Calculations on SrZnAsH (space group R-3m) (on the lattice of CaZnAsH) with DFT (PBEsol) yield an effective mass of electrons of 0.33 m_0.